compound, functional, remark, thermodynamic threshold (T = 0 K) [eV]
ion-pair production in the gas phase (e + MoOF4 → MoF4⁺ + O⁻ + e), PBE0-D3(BJ)//ωB97X-D3(BJ), not checked against measurements, 13.75
gas-phase dissociative ionization e⁻ + InH2(OMe) → InH(OMe) + H⁺ + 2 e⁻, PBE0-D3(BJ)//ωB97X-D3(BJ), not checked against measurements, 16.45
gas-phase dissociative electron attachment e⁻ + MoCpCl → MoCl⁻ + Cp, ωB97M-V//ωB97X-D3(BJ), not checked against measurements; a ground state's spin is unsure, 2.71
the gas-phase dissociative ionization e⁻ + InMe2(PH3) → InMe2⁺ + PH3 + 2 e⁻, B2GP-PLYP-D3(BJ)//ωB97X-D3(BJ), not checked against measurements, 6.05
gas-phase dissociative ionization e⁻ + SbCl2(SMe) → SbCl2⁺ + SMe + 2 e⁻, ωB97M-V//ωB97X-D3(BJ), not checked against measurements, 10.82
dissociative electron capture by LiCl yielding Li⁻ + Cl in the gas phase, ωB97M-V//ωB97X-D3(BJ), not checked against measurements, 4.37
loss of neutral PF3 on electron ionization of gas-phase W(PF3) to leave W⁺ and 2 free electrons, CCSD(T)//ωB97X-D3(BJ), not checked against measurements; a ground state's spin is unsure, 8.50
the gas-phase dissociative ionization e⁻ + Rh(NMe2)2 → Rh(NMe2) + NMe2⁺ + 2 e⁻, r2SCAN-D4//ωB97X-D3(BJ), "not checked against measurements; a ground state's spin is unsure; the ion is taken intact, though it has a lower isomer", 11.35
gas-phase ion-pair formation e⁻ + Mg(NMe2)(OH) → Mg(NMe2)⁺ + OH⁻ + e⁻, ωB97M-V//ωB97X-D3(BJ), not checked against measurements; a ground state's spin is unsure, 9.85
gas-phase dissociative ionization e⁻ + PMe → P⁺ + CH3 + 2 e⁻, ωB97M-V//ωB97X-D3(BJ), not checked against measurements, 13.04
dissociative attachment process e + CoF(CO)3 → F + Co(CO)3⁻ in the gas phase, r2SCAN-D4//ωB97X-D3(BJ), not checked against measurements; the double hybrid and the other functionals disagree; a ground state's spin is unsure, 2.02
gas-phase ion-pair formation e⁻ + Ru(allyl) → Ru⁺ + allyl⁻ + e⁻, ωB97M-V//ωB97X-D3(BJ), "not checked against measurements; unsure, as CCSD(T) disagrees; an atom's spin-orbit lowering may be too small", 9.17